Calculated properties

Task: estimate the r²SCAN result for Se-substituted R3m InGaZnO₄ (O-site fraction 1.56%, dopant density 7.7×10²⁰ cm⁻³) (crystal with Ga and Zn in separate layers, periodic array of neutral dopants, site beside 1 Ga and 3 Zn, at the undoped r2SCAN lattice, site symmetry 3m) (remark: not checked against measurements; another form is close in energy, and other methods may prefer it).
Answer: average Se nearest-neighbor distance 2.340 angstrom, distance from Se to its closest neighboring atom 2.328 angstrom, longest Se nearest-neighbor bond length 2.376 angstrom, Se offset from the regular lattice position 0.25 angstrom, mean NN distance d_NN of the replaced atom (undoped host) 1.988 angstrom and average linear lattice strain if the cell were allowed to relax 0.389 %